Calculated properties

[r²SCAN] Sn2Li2O5 (space group C2/m, no. 12): density-of-states mass of the electrons = 0.41 mₑ, electron mass in the lightest direction = 0.36 mₑ, electron mass in the heaviest direction = 0.56 mₑ, electrons' distance to the next band at their edge = 3.13 eV, density-of-states mass of the holes = 9.36 mₑ, hole mass in the lightest direction = 1.33 mₑ
[r2SCAN+D4] HgSe2C2N2 (space group P2_1/c, no. 14): density-of-states mass of the electrons = 2.53 mₑ, electrons' least distance to the next band, among the states near their edge = 0.00 eV, electron mass in the lightest direction = 0.70 mₑ, electron mass in the heaviest direction = 7.31 mₑ, electrons' distance to the next band at their edge = 0.00 eV, density-of-states mass of the holes = 2.90 mₑ
[r²SCAN] CaPtO3 (space group Cmcm): density-of-states mass of the electrons = 3.863 mₑ, electron mass in the lightest direction = 0.767 mₑ, electron mass in the heaviest direction = 6.413 mₑ, electrons' distance to the next band at their edge = 0.05 eV, density-of-states mass of the holes = 7.544 mₑ, hole mass in the lightest direction = 1.017 mₑ
[r²SCAN] Cs2SnI6 (space group Fm-3m): density-of-states mass of the electrons = 0.271 mₑ, electron mass in the lightest direction = 0.288 mₑ, electron mass in the heaviest direction = 0.288 mₑ, electrons' distance to the next band at their edge = 4.06 eV, density-of-states mass of the holes = 5.019 mₑ, hole mass in the lightest direction = 1.305 mₑ
[r2SCAN+rVV10] SnI2 (space group P-3m1): density-of-states mass of the electrons = 0.42 mₑ, electron mass in the lightest direction = 0.26 mₑ, electron mass in the heaviest direction = 1.34 mₑ, electrons' distance to the next band at their edge = 0.76 eV, density-of-states mass of the holes = 1.03 mₑ, hole mass in the lightest direction = 0.60 mₑ
[r2SCAN+D4] germanium dibromide (space group R-3m, no. 166): density-of-states mass of the electrons = 0.55 mₑ, electrons' least distance to the next band, among the states near their edge = 1.07 eV, electron mass in the lightest direction = 0.30 mₑ, electron mass in the heaviest direction = 2.15 mₑ, electrons' distance to the next band at their edge = 1.18 eV, density-of-states mass of the holes = 6.97 mₑ
[r2SCAN+rVV10] Lu2CI2 (space group R-3m, no. 166): density-of-states mass of the electrons = 1.88 mₑ, electron mass in the lightest direction = 0.33 mₑ, electron mass in the heaviest direction = 5.04 mₑ, electrons' distance to the next band at their edge = 3.47 eV, density-of-states mass of the holes = 1.27 mₑ, hole mass in the lightest direction = 0.41 mₑ
[r2SCAN+rVV10] copper(I) tetrachloroaluminate (space group P-42c, no. 112): density-of-states mass of the electrons = 0.40 mₑ, electron mass in the lightest direction = 0.39 mₑ, electron mass in the heaviest direction = 0.42 mₑ, electrons' distance to the next band at their edge = 1.29 eV, density-of-states mass of the holes = 7.89 mₑ, hole mass in the lightest direction = 10.35 mₑ
[r2SCAN+rVV10] Be2P2Se6 (space group R-3, no. 148): density-of-states mass of the electrons = 2.47 mₑ, electron mass in the lightest direction = 0.32 mₑ, electrons' distance to the next band at their edge = 0.34 eV, density-of-states mass of the holes = 2.85 mₑ, hole mass in the lightest direction = 0.38 mₑ, holes' distance to the next band at their edge = 0.81 eV
[r2SCAN+U] InCrO3 (space group Pnma): density-of-states mass of the electrons = 0.35 mₑ, electrons' least distance to the next band, among the states near their edge = 0.97 eV, electron mass in the lightest direction = 0.32 mₑ, electron mass in the heaviest direction = 0.41 mₑ, electrons' distance to the next band at their edge = 1.06 eV, density-of-states mass of the holes = 3.89 mₑ
[r²SCAN] double perovskite cesium silver antimony chloride: density-of-states mass of the electrons = 0.908 mₑ, electron mass in the lightest direction = 0.366 mₑ, electron mass in the heaviest direction = 0.366 mₑ, electrons' distance to the next band at their edge = 2.08 eV, density-of-states mass of the holes = 1.316 mₑ, hole mass in the lightest direction = 0.479 mₑ
[r2SCAN+rVV10] cubic PTO (space group Pm-3m, no. 221): density-of-states mass of the electrons = 5.92 mₑ, electron mass in the lightest direction = 0.74 mₑ, electron mass in the heaviest direction = 0.74 mₑ, electrons' distance to the next band at their edge = 0.00 eV, density-of-states mass of the holes = 1.11 mₑ, hole mass in the lightest direction = 0.48 mₑ